First-principles data

Compound & Space group & Functional & Result \\
\hline
orthorhombic thulium cobalt silicide Tm₃CoSi₂ & Pnma & r2SCAN & formation enthalpy -0.72 eV atom⁻¹ \\
monoclinic Cd₂Mg₂Te₃Se & C2 & r²SCAN+rVV10 & calculated band gap 1.94 eV \\